Computed values

When an O atom (bonded to 1 In, 1 Ga and 1 Zn; 2.57 Å from the defect) at interstitial H (charge -1; as a hydroxyl; nearest metals Ga at 2.4 Å, In at 2.5 Å, In at 2.8 Å, In at 3.0 Å and In at 3.6 Å) in amorphous oxide with a metal composition of In:Ga:Zn = 3:2:1 is calculated with LAK on r2SCAN geometries (remark: such values missed their lab check; a learned potential made the glass; it may ionize in a larger cell; metals trap two of the electrons, and in HSE06 such forms are almost never as stable as charge +1), the oxygen-17 quadrupolar coupling C_Q is 4.50 MHz.
When a Co atom (in C12H10Co2O6; bonded to 6 C and Co) of reacted dicobalt hexacarbonyl tert-butylacetylene (rearranged) on bare monoclinic ZrO2(-111) (coverage 0.75 per nm²) is calculated with PBEsol ΔSCF on r2SCAN+rVV10 geometries (remark: not checked against measurements; other products may be lower; less sure for a transition metal in a compound), the core-level Co 2p3/2 binding-energy shift (relative to Co bonded to 5 C and Co in gaseous CCTBA) is -0.45 eV.